r2SCAN run on orthorhombic AcCuTh2N4 (Cmcm) finished: Cu 3d PDOS per atom integrated over occupied states = 9.5, centre of gravity of the occupied Cu 3d states with respect to the top of the valence band = -2.11 eV, Ac 6d PDOS per atom integrated over occupied states = 1.4, centre of gravity of the occupied Ac 6d states with respect to the top of the valence band = -2.23 eV, Ac 5f PDOS per atom integrated over occupied states = 0.4, centre of gravity of the occupied Ac 5f states with respect to the top of the valence band = -1.99 eV
GW (G0W0 from r²SCAN) run on orthorhombic Pb2O3 (Cmcm) finished: computed bandgap = 1.99 eV
r²SCAN+U shifted to the HSE06 gap run on orthorhombic SrCrSn2F8 (Pmmm) finished: refractive index along the a axis at 589 nm = 1.76, b-axis refractive index at 589 nm = 1.74, refractive index nc at 589 nm = 1.74
r²SCAN+U run on tetragonal TaMoO4 (I41md) finished: mn* parallel to the (001) plane = 0.82 m_0, c-axis electron effective mass = 10 m_0
r2SCAN run on cubic Co2GaSe4 (Fd-3m) finished: nearest-neighbour bond length d(Co–Se) = 2.42 Å, nearest-neighbour bond length d(Ga–Se) = 2.46 Å
r2SCAN run on trigonal Co2Ga3 (P-3m1) finished: second-order elastic constant C11 = 238 GPa, second-order elastic constant C12 = 99.1 GPa, second-order elastic constant C13 = 69.6 GPa, second-order elastic constant C33 = 322 GPa, second-order elastic constant C44 = 68.1 GPa, second-order elastic constant C14 = -12.4 GPa
r²SCAN + SOC run on cubic VMnFe6 (Pm-3) finished: spin magnetization = 1.34 T
HSE06 run on trigonal Rb2Sn2BiAs (P3m1) finished: computed Eg (direct) = 0.27 eV, computed SOC-corrected band gap = 0.00 eV
r2SCAN run on monoclinic SrIn2F6 (C2/c) finished: nearest-neighbour bond length d(In–F) = 2.08 Å, nearest-neighbour bond length d(Sr–F) = 2.42 Å
r2SCAN run on tetragonal Fe4Pt5Zn (P4/mmm) finished: DOS(EF) = 0.54 per eV per atom
r²SCAN+rVV10 run on ScTe5 (Cm) finished: reflectance at 450 nm = 47 %, reflectance at 550 nm = 47 %, reflectance at 633 nm = 48 %, reflectance at 650 nm = 48 %
r²SCAN+rVV10 shifted to the HSE06 gap run on tetragonal KNa2AsS4 (I-42m) finished: refractive index for 589 nm light polarised normal to the c axis = 2.06, refractive index nc at 589 nm = 2.02